Calculated properties

## C11H11NO6 [P-1, #2]
r2SCAN+rVV10 results
mean Bader basin volume V_Bader of C: 8.6 Å3
mean Bader basin volume V_Bader of H: 5.4 Å3
mean Bader basin volume V_Bader of O: 16.6 Å3
mean Bader basin volume V_Bader of N: 7.1 Å3

## Hf7Co2Sn2 [Imm2, #44]
r²SCAN results
mean Bader basin volume V_Bader of Hf: 17.6 Å3
mean Bader basin volume V_Bader of Co: 20.9 Å3
mean Bader basin volume V_Bader of Sn: 29.4 Å3

## CsLi2TeI [I4mm]
r2SCAN+rVV10 results
mean Bader basin volume V_Bader of Cs: 40.6 Å3
mean Bader basin volume V_Bader of Li: 4.1 Å3
mean Bader basin volume V_Bader of Te: 59.5 Å3
mean Bader basin volume V_Bader of I: 56.8 Å3

## LiSrPd [P4/nmm, #129]
r²SCAN results
mean Bader basin volume V_Bader of Li: 3.9 Å3
mean Bader basin volume V_Bader of Sr: 22.0 Å3
mean Bader basin volume V_Bader of Pd: 45.1 Å3

## Ba2BeNpS5 [Cmc21]
r2SCAN+rVV10 results
mean Bader basin volume V_Bader of Ba: 25.8 Å3
mean Bader basin volume V_Bader of Be: 2.4 Å3
mean Bader basin volume V_Bader of Np: 19.1 Å3
mean Bader basin volume V_Bader of S: 31.0 Å3

## CrB-type scandium monosilicide [Cmcm, #63]
r²SCAN results
mean Bader basin volume V_Bader of Sc: 11.7 Å3
mean Bader basin volume V_Bader of Si: 24.4 Å3

## NaScGa2Cl6 [P21/c]
r2SCAN+rVV10 results
mean Bader basin volume V_Bader of Na: 9.0 Å3
mean Bader basin volume V_Bader of Sc: 9.6 Å3
mean Bader basin volume V_Bader of Ga: 22.8 Å3
mean Bader basin volume V_Bader of Cl: 30.3 Å3

## BiNi2InO6 [R3]
r2SCAN+U results
mean Bader basin volume V_Bader of Bi: 13.2 Å3
mean Bader basin volume V_Bader of Ni: 8.9 Å3
mean Bader basin volume V_Bader of In: 11.9 Å3
mean Bader basin volume V_Bader of O: 12.2 Å3